PBEsol gives a lead-on-tin substitution (PbSn) (next to 6 Au) in AuCuSn₂ (P-6m2) (1 in 16) a lattice constant a of 4.236 Å, a lattice constant c of 10.56 Å, a mean distance from the doped site to its 6 nearest neighbours of 2.916 Å and a change in volume per atom of 0.629 %.
PBE predicts that the (10-11) surface of GaAlO3 (R-3) (16.3 Å film) has an ionization energy of 7.03 eV.
PBEsol predicts that a neutral selenium antisite on the sulfur site (SeS) in SSeW (P-3m1) (24-atom cell, from the pure elements) (remark: doubtful: it includes the strain energy of another functional's geometry) has a formation energy of 0.46 eV.
PBEsol predicts that the N₂ScY(110) surface (P4/mmm) (21.3 Å film) (remark: doubtful: it includes the strain energy of another functional's geometry) has a surface energy of 1.07 J/m2.
r2SCAN predicts that a nitrogen-on-oxygen substitution (NO) in anti-Ruddlesden-Popper Ca₄OP₂ (1 in 5) has a substitution energy of 5.20 eV.
HSE06 gives neutral interstitial lithium (Liᵢ) in GeHfO₈TiZr (I-4) (24-atom cell) (remark: doubtful: the run may have ended in a false, metastable or unconverged electronic or spin state) a calculated widest gap near the Fermi level of 4.670 eV, a calculated gap between filled and empty levels of 0.000 eV, a net spin moment of the cell of 0.002 μB and a largest spin moment on one atom of 0.001 μB.
PBE0 gives an antimony-on-lead substitution (SbPb) (site 2 of 2) in O₆Pb₂SnTi (R3m) (1 in 6) a calculated widest gap near the Fermi level of 2.329 eV, a calculated gap between filled and empty levels of 1.544 eV, a net spin moment of the cell of 0.994 μB and a largest spin moment on one atom of 0.800 μB.
PBEsol gives CuAu-ordered AlAs₂Ga a volume of 22.8 Å³/atom.
PBEsol gives a neutral O interstitial in Y3InN4 (Cmmm) (32-atom cell) a largest shift of a host atom of 0.403 Å.
PET-MAD-S 1.6 (machine-learned potential) gives AgPt (P4/mmm) a volume of 16.2 Å³/atom.
PBE predicts that the (10-10) surface of Zr2BC (R-3m) (4.8 Å film) has a mean distance to the nearest neighbour of 2.162 Å, a distance between the film's outermost nuclei of 4.158 Å and a shortest distance between two atoms of 1.770 Å.
PBE predicts that Ag₂Cl₂CsI (P2₁/m) (remark: doubtful) has a hole mass (harmonic mean over directions) of 1.831 m_e.
MACE-MPA-0 (machine-learned potential) gives AsGa₅Sb₄ (Imm2) a shear modulus (Hill average) of 25.97 GPa, a Young's modulus (Hill average) of 66.23 GPa, a Poisson's ratio (Hill average) of 0.275, a Vickers hardness (empirical estimate) of 3.921 GPa, a longitudinal speed of sound in a polycrystal of 3.976 km/s and a transverse speed of sound in a polycrystal of 2.215 km/s.
LDA gives GeSi₇ (R3m) a lattice constant a of 3.843 Å and a lattice constant c of 37.61 Å.
r2SCAN predicts that a gold-on-palladium substitution (AuPd) (site 1 of 3) in NiPd₅ (P-3m1) (1 in 20) has a density of states within about 0.4 eV of the Fermi level of 0.981 states/eV per atom, a spin polarisation near the Fermi level of -40.31 % and a largest spin moment on one atom of 1.163 μB.
PBEsol predicts that AgAu₂PdPt₂ (Amm2) has a density of states within about 0.4 eV of the Fermi level of 0.576 states/eV per atom and an energy of mixing from Pt3Au2Ag and Pd3Au2Ag in the Amm2 structure of 6.491 meV/atom.